Simulation summary

Formula, System, Theory, Remark, Result
gaseous ZrF4(PH3), name: tetrafluoro(phosphine)zirconium, B2GP-PLYP-D3(BJ)//ωB97X-D3(BJ), not checked against measurements, vertical ionization energy 11.58 eV; adiabatic ionization energy (the cation is in loosely held pieces) 9.69 eV; adiabatic electron affinity 0.28 eV; anion vertical detachment energy 1.21 eV
gaseous LaMeCl2, name: dichloro(methyl)lanthanum, CCSD(T)//ωB97X-D3(BJ), not checked against measurements, vertical ionization energy 8.97 eV; adiabatic ionization energy 8.12 eV; vertical electron affinity 1.15 eV; adiabatic electron affinity 1.23 eV; anion vertical detachment energy 1.32 eV
gaseous GeEt, name: ethylgermanium, ωB97M-V//ωB97X-D3(BJ), not checked against measurements, vertical ionization energy 6.89 eV; adiabatic ionization energy 6.74 eV; vertical electron affinity 0.72 eV; adiabatic electron affinity 0.76 eV; anion vertical detachment energy 0.81 eV
gaseous HfCpH, name: (cyclopentadienyl)hydridohafnium, PBE0-D3(BJ)//ωB97X-D3(BJ), not checked against measurements; a ground state's spin is unsure; a structure keeps a stray imaginary mode, vertical ionization energy 6.57 eV; adiabatic ionization energy 6.09 eV; vertical electron affinity 0.33 eV; adiabatic electron affinity 0.36 eV
gaseous AlMe2(NMe2), name: (dimethylamido)dimethylaluminium, ωB97M-V//ωB97X-D3(BJ), -, vertical ionization energy 8.15 eV
gaseous Y(SiH3)3, name: tris(silyl)yttrium, B2GP-PLYP-D3(BJ)//ωB97X-D3(BJ), not checked against measurements, vertical ionization energy 8.35 eV; adiabatic ionization energy (the cation is rearranged) 6.43 eV; vertical electron affinity 1.53 eV; adiabatic electron affinity 1.73 eV; anion vertical detachment energy 1.83 eV
gaseous Ti(SiH3)(OMe)3, name: trimethoxo(silyl)titanium, ωB97M-V//ωB97X-D3(BJ), not checked against measurements, vertical ionization energy 8.58 eV; adiabatic ionization energy (the cation is rearranged) 6.14 eV; adiabatic electron affinity 1.02 eV; anion vertical detachment energy 1.84 eV
gaseous tBu-amd, "name: the neutral radical of the N,N'-di-tert-butylacetamidinato ligand", PBE0-D3(BJ)//ωB97X-D3(BJ), not checked against measurements, vertical ionization energy 8.38 eV; adiabatic ionization energy (the cation is rearranged) 5.19 eV; vertical electron affinity 1.70 eV; anion vertical detachment energy 1.97 eV
gaseous MeCpH, name: 1-methylcyclopentadiene, B2GP-PLYP-D3(BJ)//ωB97X-D3(BJ), -, vertical ionization energy 8.14 eV; adiabatic ionization energy 7.91 eV
gaseous AlMeI2, name: diiodo(methyl)aluminium, PBE0-D3(BJ)//ωB97X-D3(BJ), -, vertical ionization energy 9.20 eV; adiabatic ionization energy 8.96 eV
gaseous RuBr(CO)3, name: bromotricarbonylruthenium, CCSD(T)//ωB97X-D3(BJ), not checked against measurements, vertical ionization energy 8.95 eV; adiabatic ionization energy 7.94 eV; vertical electron affinity 2.70 eV; adiabatic electron affinity 2.97 eV; anion vertical detachment energy 3.74 eV
gaseous AsFCl, name: chlorofluoroarsenic, CCSD(T)//ωB97X-D3(BJ), not checked against measurements, vertical ionization energy 8.92 eV; adiabatic ionization energy 8.78 eV; vertical electron affinity 1.26 eV; adiabatic electron affinity 1.49 eV; anion vertical detachment energy 1.66 eV